Simulation summary

Crystal; Symmetry; Functional; Bulk modulus K [GPa]
Ca2BaSb2; P-3m1, trigonal; r2SCAN+rVV10; 33